Computed values

According to LDA, gallium scandium aluminum nitride (Ga2Sc2AlN5) [#160] (at 12 gigapascals) has a computed smallest valence-to-conduction band gap at the same k-point of 1.253 eV.

Measurements on MgSe (F-43m) find a band gap of 4.05 eV (zinc blende, 300 K). According to DD-RSH-CAM, zinc-blende MgSe [F-43m] has a computed electronic band gap of 4.3 eV.

According to PET-OMAD-S (machine-learned potential), AuGe4Ni4PdRh2 [#107] ((001) plane strained biaxially by +0.8%) has an average volume per atom of 13 Å3/atom.

In experiments on unstrained Mn2As (Cu2Sb type, P4/nmm), a = 3.76, c = 6.27 Å. At the r2SCAN level, Mn2As [P4/nmm] (+3% uniaxial strain along [100]) shows a c-axis length of 6.499 angstrom, a mass density of 6.450 g/cm3, a nearest-neighbor distance averaged over all atoms of 2.573 angstrom, a min. Mn–1NN distance of 2.564 angstrom and a longest Mn–X distance (X = first-shell neighbor) of 3.484 angstrom.

According to MACE-MPA-0 (machine-learned potential), magnesium zinc cadmium oxide (Mg2Zn2CdO5) [#8] has a Voigt–Reuss–Hill shear modulus of 37.23 GPa, a VRH-averaged elastic modulus E of 100.3 GPa, an ω_max(Γ) of the simulation cell of 541.2 cm-1, a formation energy referenced to the Imm2 phases of Mg2Zn3O5 and Mg2Cd3O5 of 3.958 meV per atom, a Hill-averaged Poisson ratio of 0.346 and a polycrystalline longitudinal sound velocity of 5.800 km s⁻¹.

At the r2SCAN level, rubidium copper telluride (RbCuTe) [#187] shows a mass density of 4.937 g/cm3, a nearest-neighbor distance averaged over all atoms of 2.961 angstrom, a cell parameter a of 4.461 angstrom, a c-axis length of 5.399 angstrom and an average nearest-neighbor distance at the 12-coordinate Rb site of 3.731 angstrom.

At the PBEsol level, iridium gallium germanide (Ir4Ga3Ge) [#123] (using the Co4Ga3Ge cell parameters) shows a density of electronic states g(E) within roughly 0.2 eV on either side of the Fermi level of 0.562 states/eV per atom.

At the WC level, famatinite (Cu3S4Sb) ((100) plane strained biaxially by +2.4%) shows a density of electronic states g(E) within roughly 0.2 eV on either side of the Fermi level of 0.225 states/eV per atom.

According to AM05, Al2BP3 [P3m1] (at 3 GPa) has an average volume per atom of 17 Å3/atom.

At the SevenNet-l3i5 (machine-learned potential) level, GeLuRu2Si [#42] shows an average volume per atom of 17 Å3/atom.

According to r2SCAN, strontium nickel oxide (Sr3NiO4) [#167] has a formation energy per atom of -2.5 eV/atom.

According to PBEsol, AlGaN2 [R3m] (-0.8% biaxial strain in the (0001) plane) has an average volume per atom of 11 Å3/atom.

According to HSE06+D3, Bi2OS2 [#129] ((110) plane strained biaxially by -3%) has a lattice strain Δd/d0 of the (110) planes of 1.080 %.

At the rVV10 level, SnTe2 [R-3m] (remark: doubtful: it relaxed to a cell whose proportions differ from the given one's by over 8%) shows a density of electronic states g(E) within roughly 0.2 eV on either side of the Fermi level of 0.686 states/eV per atom.

At the HSE03 level, Sn2Ge3Se6 [C2] shows an average volume per atom of 26 Å3/atom.

According to LDA, LaPdAg2 [R3m] has a density of electronic states g(E) within roughly 0.2 eV on either side of the Fermi level of 0.512 states/eV per atom and a mean carrier speed at the Fermi energy of 5.029 10⁵ m/s.